First-principles data

Cu₂AuZn₅ (Fmmm, No. 69) by r²SCAN -> Cu 3d partial density of states at the Fermi level per eV per Cu atom 0.059, Au 5d partial density of states at the Fermi level per eV per Au atom 0.046, Zn 3d partial density of states at the Fermi level per eV per Zn atom 0.005
Bi3O2S3 (I4/mmm) by r²SCAN+rVV10 -> number of electrons in occupied 6s states per Bi atom 1.9, DOS-weighted average of E − E_VBM over occupied Bi 6s states -9.93 eV, number of electrons in occupied 6p states per Bi atom 1.6, DOS-weighted average of E − E_VBM over occupied Bi 6p states -4.38 eV, number of electrons in occupied 2p states per O atom 4.9, DOS-weighted average of E − E_VBM over occupied O 2p states -3.91 eV